Ag2LaSb2 in #63 | r2SCAN+rVV10 | absorption of a small sphere in water (400 to 700 nm): 15 μm²/μm³ | absorption of a small sphere in water (700 to 1350 nm): 7.1 μm²/μm³